Calculated properties

Crystal & Symmetry & Case & Theory & Theoretical band gap [eV] \\
\hline
In3 Ni1 Rh2(10$\bar{1}$0) & P$\bar{3}$m1, trigonal & d$_{slab}$ = 7.8 Å & hybrid DFT (HSE06) & 0.00 \\
WCo5Al4 & P4/mmm & (101) surface, 10.9 Å film & hybrid DFT (HSE06) & 0.00 \\
Au1 Rh2 Y4 & - & film with its surfaces parallel to the (10$\bar{1}$1) planes, thickness t ≈ 12 Å (ordered-cell indices), La substitution at the outermost Y sites & hybrid DFT (HSE06) & 0.00 \\
Al3 As5 In3 P1 & P1, triclinic & - & B3LYP & 1.99 \\
Hf2 Ni1 Si2(010) & C2/m, monoclinic & d$_{slab}$ = 5.8 Å & hybrid DFT (HSE06) & 0.00 \\
Ta3NbC & C2/m & (110) surface, 9.4 Å film & hybrid DFT (HSE06) & 0.00 \\
Ba5 S1 Se4(100) & Immm, orthorhombic & d$_{slab}$ = 4.6 Å & HISS & 3.47 \\
Ba4SiGe & R-3m & (11-20) surface, 8.3 Å film & r2SCAN+D3(BJ)-ATM & 0.00 \\